Simulation summary

Formula, System, Functional, Remark, Result
"free-standing HfO2 slab (parent phase: polar orthorhombic Pca21, orientation: (101), cation layers: 8)", "polar axis ∥ c, double-sided H2O adsorption at 3 per 36 Å² per face", r2SCAN+rVV10, not checked against measurements; it may have no barrier to the lower form; only metastable, average bond length of 3-fold coordinated O at the positive polar surface 2.10 Å; average Bader charge on O atoms bonded to 3 cations at the positively polarized surface -1.30 e; mean bond distance to the cation for 1-coordinate OH on the positively polarised face 2.10 Å; mean Bader charge on OH bonded to 1 cation at the positive polar face -0.71 e; ⟨d(M–OH)⟩ for μ_2-OH on the P+ face 2.27 Å; average QTAIM charge of OH with 2 cation neighbors at the surface with positive polarization charge -0.70 e
"free-standing ZrO2 slab (parent phase: polar orthorhombic Pca21, orientation: (011), cation layers: 8)", "c-axis polarization, 38 Å² cell, 2 H2O added to each surface, 1 H⁺ relocated from the positively poled to the negatively poled surface", r2SCAN+rVV10, not checked against measurements, average bond length of 3-fold coordinated O at the positive polar surface 2.11 Å; average Bader charge on O atoms bonded to 3 cations at the positively polarized surface -1.31 e; mean bond distance to the cation for 1-coordinate OH on the positively polarised face 1.96 Å; mean Bader charge on OH bonded to 1 cation at the positive polar face -0.64 e; ⟨d(M–OH)⟩ for μ_2-OH on the P+ face 2.19 Å; average QTAIM charge of OH with 2 cation neighbors at the surface with positive polarization charge -0.71 e
a free-standing (-111) film of 2 cation layers cut from monoclinic (P21/c) Hf0.5Zr0.5O2, "Hf and Zr in alternate planes, with 4 H2O taken up on each face per 44 Å² cell", r2SCAN+rVV10, not checked against measurements, "average surface M–O_3c bond length 2.12 Å; mean net Bader charge of surface O coordinated to 3 metal atoms -1.32 e; average surface M–O_4c bond length 2.18 Å; mean net Bader charge of surface O coordinated to 4 metal atoms -1.35 e; average bond length of surface OH bonded to 1 metal atom 2.16 Å; avg. OH Bader charge (at the surface, bound to 1 cation) -0.69 e"